Simulation summary

diamond cubic silicon, iron interstitial (Fe_i), charge 0, spin 1, about Td symmetry, nucleus: Si with 4 Si at 2.36 Å, 6.09 Å from the atom with the most spin, mean of 24 alike / r2SCAN on HSE06 geometries (remark: the isotropic part lacks core polarization) / isotropic part of the ²⁹Si hyperfine tensor 0.74 MHz / axial spin-dipolar term b of the ²⁹Si A-tensor (A∥ = a_iso + 2b) -0.21 MHz
4H-silicon carbide (space group P6_3mc, no. 186), oxygen substitutional on carbon next to an oxygen substitutional on carbon (OC–OC), 4H polytype, charge +1, spin 1/2, on the hexagonal site of C and the hexagonal site of C, about C1 symmetry, nucleus: Si with 3 C at 1.87 to 1.88 Å, with the most spin / HSE (remark: this charge is never the stable one; the isotropic part lacks core polarization) / isotropic part of the ²⁹Si hyperfine tensor -339 MHz / axial spin-dipolar term b of the ²⁹Si A-tensor (A∥ = a_iso + 2b) -48.4 MHz